DFT results

compound & symmetry & theory & remark & result \\
\hline
LaIr$_2$Ga$_2$ & No. 139 & vdW-DF-cx & - & average DOS within approximately ±0.4 eV of the Fermi level 0.457 states/eV per atom \\
Ir$_5$RhCo$_{10}$ & No. 21 & PBEsol & - & average DOS within approximately ±0.4 eV of the Fermi level 1.472 states/eV per atom; spin polarization P close to the Fermi level -8.91 %; maximum spin magnetic moment on a single atom 1.331 Bohr magnetons; E$_{mix}$ (ref. Rh$_3$Co$_5$ and Ir$_3$Co$_5$, both I$\bar{4}$m2) -1.479 meV/atom \\
MoPd$_3$Se$_8$ & No. 148 & r2SCAN & doubtful: a missing or small moment may come from starting with too little spin, or none & average DOS within approximately ±0.4 eV of the Fermi level 0.583 states/eV per atom; E$_{mix}$ (ref. PdSe$_2$ and MoSe$_2$, both Pa$\bar{3}$) -11.36 meV/atom \\
TaNb3N5 & Cm & PBEsol & - & average DOS within approximately ±0.4 eV of the Fermi level 0.225 states/eV per atom; E$_{mix}$ (ref. Ta$_4$N$_5$ and Nb$_4$N$_5$, both I4/m) -6.278 meV/atom \\